Task: estimate the r2SCAN result for an O atom (bonded to 1 In and 3 Zn; 3.01 Å from the defect) at an O vacancy (charge 0; the missing O was bonded to 4 In; nearest metals In at 1.7 Å, In at 1.8 Å, In at 2.5 Å, Zn at 2.9 Å and In at 2.9 Å) in a-In-Zn-O (cation ratio In:Zn = 1:2) (remark: not checked against measurements; a learned potential made the glass; includes a lasting rearrangement of the glass; with the core hole its sign may differ).
Answer: ΔEB(O 1s, initial state) with respect to the pristine-film O average -0.20 eV and defect-induced initial-state shift in the O 1s binding energy of the same atom -0.06 eV

Q: What does r2SCAN give for an O atom (neighbours Ga at 1.84 Å (which has 4 O), In at 2.08 Å (5 O), In at 2.13 Å (5 O); 2.16 Å from the defect) at an O vacancy (charge +2; the missing O was bonded to 4 In; nearest metals In at 2.3 Å, In at 2.3 Å, In at 2.5 Å, In at 3.0 Å and In at 3.2 Å) in a-In-Ga-O (cation ratio In:Ga = 3:1) (remark: not checked against measurements; a learned potential made the glass; includes a lasting rearrangement of the glass; without the cell's charged background, about 0.2 eV higher per unit of positive charge; with the core hole its sign may differ)?
A: The ΔEB(O 1s, initial state) with respect to the pristine-film O average is 0.71 eV and the defect-induced initial-state shift in the O 1s binding energy of the same atom is 0.77 eV.

Q: What does r2SCAN give for an O atom (bonded to 3 In and 1 Zn; 3.06 Å from the defect) at interstitial H (charge -1; as H on metal; nearest metals Zn at 1.6 Å, Zn at 1.7 Å, In at 2.6 Å, In at 2.7 Å and In at 3.5 Å) in amorphous phase of In-Ga-Zn-O with 3:1:1 cation stoichiometry (remark: not checked against measurements; a learned potential made the glass; usually not the lowest form at this charge; includes a lasting rearrangement of the glass; without the cell's charged background, about 0.2 eV higher per unit of positive charge; with the core hole its sign may differ)?
A: The ΔEB(O 1s, initial state) with respect to the pristine-film O average is -0.34 eV and the defect-induced initial-state shift in the O 1s binding energy of the same atom is -0.01 eV.

Q: What does r2SCAN give for an O atom (bonded to 2 Ga and 1 Zn; 2.80 Å from the defect) at interstitial H (charge -1; as a hydroxyl; nearest metals Zn at 2.4 Å, Ga at 2.4 Å, Ga at 2.8 Å, Ga at 3.4 Å and Ga at 3.6 Å) in a-InGaZnO4 (cooling rate 270 K/ps) (remark: not checked against measurements; a learned potential made the glass; metals trap two of the electrons, and in HSE06 such forms are almost never as stable as charge +1; includes a lasting rearrangement of the glass; without the cell's charged background, about 0.2 eV higher per unit of positive charge; with the core hole its sign may differ)?
A: The ΔEB(O 1s, initial state) with respect to the pristine-film O average is -0.28 eV and the defect-induced initial-state shift in the O 1s binding energy of the same atom is -0.50 eV.

Task: estimate the r2SCAN result for an O atom (bonded to 2 In and 1 Ga; 2.55 Å from the defect) at an O vacancy (charge +2; the missing O was bonded to 2 In, 1 Ga and 1 Zn; nearest metals Zn at 1.9 Å, In at 2.3 Å, In at 2.5 Å, Ga at 2.5 Å and Ga at 3.6 Å) in amorphous In-Ga-Zn oxide (In:Ga:Zn = 10:1:1) (remark: not checked against measurements; a learned potential made the glass; without the cell's charged background, about 0.2 eV higher per unit of positive charge; with the core hole its sign may differ).
Answer: ΔEB(O 1s, initial state) with respect to the pristine-film O average 0.16 eV and defect-induced initial-state shift in the O 1s binding energy of the same atom 0.52 eV

Task: estimate the r2SCAN result for an O atom (bonded to 4 Zn; 3.20 Å from the defect) at interstitial H (charge +1; as a hydroxyl; nearest metals Zn at 2.4 Å, Zn at 2.5 Å, Zn at 2.6 Å, Zn at 2.6 Å and Zn at 2.7 Å) in amorphous In-Zn oxide (In:Zn = 1:5) (remark: not checked against measurements; a learned potential made the glass; includes a lasting rearrangement of the glass; without the cell's charged background, about 0.2 eV higher per unit of positive charge; with the core hole its sign may differ).
Answer: ΔEB(O 1s, initial state) with respect to the pristine-film O average 0.21 eV and defect-induced initial-state shift in the O 1s binding energy of the same atom 0.01 eV

Task: estimate the r2SCAN result for an O atom (bonded to 1 In and 2 Ga; to 1 In, 2 Ga and 1 Zn without the defect; 2.64 Å from the defect) at interstitial H (charge -1; as H on metal; nearest metals Ga at 1.7 Å, Zn at 1.7 Å, In at 3.0 Å, Ga at 3.0 Å and In at 3.2 Å) in amorphous phase of In-Ga-Zn-O with 2:2:1 cation stoichiometry (remark: not checked against measurements; a learned potential made the glass; usually not the lowest form at this charge; includes a lasting rearrangement of the glass; without the cell's charged background, about 0.2 eV higher per unit of positive charge; with the core hole its sign may differ).
Answer: ΔEB(O 1s, initial state) with respect to the pristine-film O average -0.20 eV and defect-induced initial-state shift in the O 1s binding energy of the same atom -0.49 eV

Task: estimate the r2SCAN result for an O atom (bonded to 2 In and 1 Ga; 3.17 Å from the defect) at an O vacancy (charge +2; the missing O was bonded to 2 In and 2 Zn; nearest metals Zn at 1.8 Å, Zn at 2.1 Å, In at 2.3 Å, In at 2.7 Å and Ga at 3.3 Å) in amorphous In-Ga-Zn oxide (In:Ga:Zn = 2:1:1) (remark: not checked against measurements; a learned potential made the glass; includes a lasting rearrangement of the glass; without the cell's charged background, about 0.2 eV higher per unit of positive charge; with the core hole its sign may differ).
Answer: ΔEB(O 1s, initial state) with respect to the pristine-film O average -0.09 eV and defect-induced initial-state shift in the O 1s binding energy of the same atom 0.16 eV